| crystal | symmetry | method | calculated G0W0+SOC direct band gap [eV] | calculated G₀W₀+SOC gap difference E_g(direct) − E_g(fundamental) [eV] |
|---|---|---|---|---|
| NbTa3Bi8Y4O28 | P2/m | G0W0@r2SCAN (with r2SCAN's spin-orbit coupling added) | 2.58 | 0.00 |
| CdMg3Te4 | P-43m | G0W0@r2SCAN (with r2SCAN's spin-orbit coupling added) | 3.14 | 0.00 |
| LaSb3Se6 | P21/m | G0W0@r2SCAN (with r2SCAN's spin-orbit coupling added) | 1.29 | 0.10 |
| CaSi2O5 | P-1 | G0W0@r2SCAN | 8.54 | 0.22 |